{"compound": "galena (PbS)", "space_group": "Fm-3m", "system": "neutral S vacancy, 32-atom cell", "method": "DFT (PBE)", "mean outward shift of the defect site's first shell of neighbours [Å]": -0.052, "largest shift of a host atom [Å]": 0.052}
{"compound": "Cd2SSe", "space_group": "P3m1", "system": "neutral S vacancy (site 3 of 3), 36-atom cell", "method": "DFT (r2SCAN)", "mean outward shift of the defect site's first shell of neighbours [Å]": -0.372, "largest shift of a host atom [Å]": 0.829}